Computed values

At the r²SCAN level, CoPd2Pt5 (I4/mmm) shows an elastic stiffness constant C11 of 312 GPa, an elastic stiffness constant C12 of 206 GPa, an elastic stiffness constant C13 of 188 GPa, an elastic stiffness constant C33 of 311 GPa, an elastic stiffness constant C44 of 92.5 GPa and an elastic stiffness constant C66 of 114 GPa.
According to r²SCAN, Hf2CuSb3 (P-4m2) has an elastic stiffness constant C11 of 156 GPa, an elastic stiffness constant C12 of 75.9 GPa, an elastic stiffness constant C13 of 68.7 GPa, an elastic stiffness constant C33 of 177 GPa, an elastic stiffness constant C44 of 40.5 GPa and an elastic stiffness constant C66 of 91.4 GPa.
At the r2SCAN+U level, Mg2Cr3O8 (P-1) shows an elastic stiffness constant C24 of 30.9 GPa, an elastic stiffness constant C25 of -8.9 GPa, an elastic stiffness constant C26 of -13.9 GPa, an elastic stiffness constant C34 of -29.7 GPa, an elastic stiffness constant C35 of 11.7 GPa and an elastic stiffness constant C36 of 10.8 GPa.
According to r²SCAN, Ca2RuPt3Ge4 (P-4m2) has an elastic stiffness constant C11 of 181 GPa, an elastic stiffness constant C12 of 92.9 GPa, an elastic stiffness constant C13 of 106 GPa, an elastic stiffness constant C33 of 180 GPa, an elastic stiffness constant C44 of 45.7 GPa and an elastic stiffness constant C66 of 57.3 GPa.